otherwise hydrogen-terminated Si(110) surface, band of the Si-H stretch of SiH bonded to Ge and two Si (one mode per cell) at the reacting site before the step Si2H6(g) → Si2H5* + H* (at two bonded surface atoms (bare Ge and bare Ge)), in-plane cell area of 1.3 nm²; rev-vdW-DF2; harmonic wavenumber: 2049 cm-1
α-cristobalite SiO2(101) with 4.9 NH2 per nm², band of the umbrella of CH3 bonded to C (3 modes per cell) at the reacting site after the step N-H* + Hf(NEtMe)4 → N-Hf(NEtMe)3* + HNEtMe, 1.6 nm² cell; rev-vdW-DF2 (remark: such values missed their lab check in r2SCAN+rVV10; one of several forms of this termination; the product may have lower forms); harmonic wavenumber (intensity-weighted mean): 1353 cm-1